DFT results

r2SCAN+rVV10 gives orthorhombic intermetallic TiMo (space group Cmmm) (remark: doubtful: it includes the strain energy of another functional's geometry) a heat of formation of -0.1 eV atom⁻¹.